Simulation summary

TaN(001)/amorphous HfO2/TaN(001) with an excess of 4.8 O atoms nm⁻², Ta atom (bonded to 1 H at 1.78 Å, 2 O at 2.03 to 2.10 Å and 5 N at 2.25 to 2.44 Å; bonded to the added H; 0.5 Å outside the electrode's outer plane) at interstitial H (1.8 Å into the amorphous HfO2 from the electrode's outer plane) in a stack | PBEsol ΔSCF on r2SCAN geometries (remark: atoms' shifts narrowly missed their lab check; one small model of the interface; the stack has a lower, rebuilt form) | ΔE_B(Ta 4f) relative to TaF5 vapor (solid referred to the Fermi level, vapor to the vacuum level): -10.47 eV | Ta 4f core-level shift relative to the mean binding energy inside the defect-free electrode: 0.92 eV | Ta 4f core-level shift in the initial-state approximation, relative to the average for atoms inside the electrode in the absence of the defect: 0.81 eV | Ta 4f CLS, final-state part (ref. electrode interior mean, no defect): 0.11 eV